First-principles data

- PbTi3O7 in P21/m, (100) surface: r2SCAN+rVV10 ionisation energy 5.75 eV
- Ba2HfO4 in I4/mmm, (001) surface: r²SCAN ionisation energy 3.82 eV